r2SCAN meta-GGA run on tetragonal TaO2F [P4/mmm] finished: net moment = 0.00 μB/atom